GGA-PBEsol predicts that marcasite RuP2(100) (12.8 Å thin film) has an electron work function of 4.98 eV.
LDA predicts that hcp Fe(0001) [P63/mmc] (9.5 Å thin film) (remark: doubtful) has an electron work function of 5.53 eV. Experimentally, Fe (phase not stated) has a work function of 4.68 eV (one particular crystal face).
GGA-PBE predicts that the (110) face of Ni-W compound NiW [P4/mmm] (9.4 Å thin film) has an electron work function of 4.41 eV.
LDA predicts that the (100) face of calcium beryllium germanide (CaBe2Ge2) [P4/nmm] (7.9 Å thin film) has an electron work function of 4.14 eV.
GGA-PBEsol predicts that the (010) face of zirconium titanium silicide (ZrTiSi2) [Pmn21] (13.4 Å thin film) has an electron work function of 2.66 eV.
GGA-PBEsol gives tetragonal Pt2Si(100) (7.9 Å thin film) an electron work function of 5.30 eV. Experimentally, Pt2Si (I4/mmm) has a work function of 5.6 eV (approximate mid-value of reported values).
r²SCAN predicts that the (110) surface of Co2FeSi [Fm-3m] (3.9 Å film) has an electron work function of 4.62 eV.
AM05 predicts that the (110) surface of LiBi [P4/mmm] (14.1 Å film) has an electron work function of 3.64 eV.
optB88-vdW predicts that the (010) surface of AgGaSeTe [Cm] (4.0 Å film) (remark: doubtful: the cells may differ in a second way, such as a distortion that only some of them made, so their differences needn't come from the stated change) has an electron work function of 4.44 eV.
revPBE gives CoNiGeSi(100) [P21] (9.0 Å thin film) an electron work function of 4.28 eV.
LDA predicts that kagome FeGe(10-10) (14.3 Å thin film) has an electron work function of 4.48 eV.
GGA-PBE gives the (100) surface of In2GaTe3 [Immm] (4.3 Å film) an electron work function of 4.71 eV.
r²SCAN predicts that a (0001) thin film of Mn-Ir compound Mn3Ir (t ≈ 8 Å, outermost Mn atoms replaced with Mg) has an electron work function of 4.15 eV.
LDA predicts that the Sb(Ti) defect in a sheet of titanium telluride (TiTe2) (x_Sb = 14.3%) has an electron work function of 5.02 eV.
r²SCAN gives MoAlB MAB phase(001) (6.2 Å thin film) an electron work function of 4.42 eV.
optB86b-vdW predicts that a (110) thin film of W (ca. 11 Å thick) has an electron work function of 4.96 eV.
GGA-PBEsol predicts that a (110) thin film of Ca (t ≈ 10 Å, outermost Ca atoms replaced with Sr) has an electron work function of 2.65 eV.
GGA-PBEsol predicts that D019 MgCd3(0001) [P63/mmc] (5.0 Å thin film) has an electron work function of 4.16 eV.
GGA-PBE predicts that a (110) thin film of Sr-Hg compound SrHg (ca. 8 Å thick) has an electron work function of 2.82 eV.
PBE+D3(BJ) predicts that the (001) face of cuprostibite (Cu2Sb) (18.5 Å thin film) has an electron work function of 4.43 eV.
PW91 predicts that AgAuSSe(11-20) [R3m] (4.0 Å thin film) has an electron work function of 5.67 eV.
GGA-PBEsol gives a (0001) thin film of Ga (t ≈ 12 Å, outermost Ga atoms replaced with In) an electron work function of 4.27 eV.
GGA-PBEsol predicts that B2 PdAl(110) (8.7 Å thin film) has an electron work function of 4.87 eV.
AM05 gives the (111) surface of Cu3Ni [Pm-3m] (6.1 Å film) an electron work function of 4.86 eV.
LDA gives the (010) surface of ZrGa2 [Cmmm] (6.5 Å film) an electron work function of 4.25 eV.
GGA-PBEsol predicts that a (010) film of MgZnO2 (about 11 Å thick ({10-10} on the underlying hexagonal axes), with Cu for the outermost Mg) has an electron work function of 6.04 eV.
LDA gives B27 FeB(001) (8.0 Å thin film) an electron work function of 5.07 eV. Experiment gives FeB (Pnma) a work function of 3.6 eV.
GGA-PBE predicts that O3-KCrS2(11-20) (3.6 Å thin film) has an electron work function of 3.00 eV.
GGA-PBE predicts that the (100) surface of Co2HfSi2 [I4/mmm] (7.4 Å film) has an electron work function of 4.56 eV.
r²SCAN predicts that the (100) face of Ni-Cu compound NiCu4 [C2/m] (10.7 Å thin film) has an electron work function of 4.64 eV.
GGA-PBEsol gives I substituting for Te (6-fold site) in a sheet of InAlSTe2 (25% I) (remark: doubtful) an electron work function of 5.14 eV.
PBEsol+D3 gives a neutral Te vacancy (6-fold site) in a sheet of Sb4S3SeTe2 (20-atom cell) (remark: doubtful) an electron work function of 4.54 eV.